(100) In2Au2Ca surface [I4/mmm, No. 139], thickness t = 8.6 Å by HISS -> near-Fermi-level density of states (DOS, window half-width ≈ 0.2 eV) 0.483 states/eV per atom
(10-11) SnMn surface [P6/mmm, No. 191], thickness t = 4.2 Å by optB86b-vdW (remark: doubtful) -> near-Fermi-level density of states (DOS, window half-width ≈ 0.2 eV) 0.874 states/eV per atom, spin polarisation near the Fermi level -46.59 %
(100) Ag2BaGe2 surface [I4/mmm, No. 139], thickness t = 4.6 Å by PBEsol+D3(BJ) -> near-Fermi-level density of states (DOS, window half-width ≈ 0.2 eV) 0.696 states/eV per atom
(010) VTi3C2N2 surface [Cm, No. 8], thickness t = 4.5 Å by HISS -> near-Fermi-level density of states (DOS, window half-width ≈ 0.2 eV) 0.261 states/eV per atom
(100) NiRh2Ta surface [I4/mmm, No. 139], thickness t = 7.7 Å by AM05 -> near-Fermi-level density of states (DOS, window half-width ≈ 0.2 eV) 0.892 states/eV per atom
(010) Co3PdSiGe3 surface [Cm, No. 8], thickness t = 7.1 Å by r2SCAN -> near-Fermi-level density of states (DOS, window half-width ≈ 0.2 eV) 0.626 states/eV per atom
Hf5C4N [C2/m] by HISS -> near-Fermi-level density of states (DOS, window half-width ≈ 0.2 eV) 0.112 states/eV per atom
(10-11) Sb3Te2 surface [R-3m, No. 166], thickness t = 10.9 Å by r2SCAN -> near-Fermi-level density of states (DOS, window half-width ≈ 0.2 eV) 0.276 states/eV per atom
(101) InIr2Nb2 surface [P4/mbm, No. 127], thickness t = 9.6 Å by rev-vdW-DF2 -> near-Fermi-level density of states (DOS, window half-width ≈ 0.2 eV) 0.753 states/eV per atom
Zr4N5, (100)-oriented slab, approx. thickness 11 Å, O instead of the outermost N by HSE06 -> near-Fermi-level density of states (DOS, window half-width ≈ 0.2 eV) 0.203 states/eV per atom
(110) RhCaN surface [P4/mmm, No. 123], thickness t = 5.0 Å by HSE06 -> near-Fermi-level density of states (DOS, window half-width ≈ 0.2 eV) 0.259 states/eV per atom
Fe2CoB2 [P4/mbm], (101) surface, 3.8 Å film by BEEF-vdW -> near-Fermi-level density of states (DOS, window half-width ≈ 0.2 eV) 0.826 states/eV per atom, spin polarisation near the Fermi level -31.70 %, largest single-site spin moment (m_max) 2.297 μ_B
(110) ZnAgMn surface [P4/nmm, No. 129], thickness t = 7.9 Å by r2SCAN+rVV10 -> near-Fermi-level density of states (DOS, window half-width ≈ 0.2 eV) 0.792 states/eV per atom
(110) AlRu2Ti surface [P4/mmm, No. 123], thickness t = 6.4 Å by LDA -> near-Fermi-level density of states (DOS, window half-width ≈ 0.2 eV) 0.890 states/eV per atom
(001) HfB surface [Cmcm, No. 63], thickness t = 8.0 Å by r2SCAN -> near-Fermi-level density of states (DOS, window half-width ≈ 0.2 eV) 0.461 states/eV per atom
(100) UPS surface [P4/nmm, No. 129], thickness t = 9.3 Å by r2SCAN -> near-Fermi-level density of states (DOS, window half-width ≈ 0.2 eV) 0.619 states/eV per atom, spin polarisation near the Fermi level 67.38 %, largest single-site spin moment (m_max) 2.458 μ_B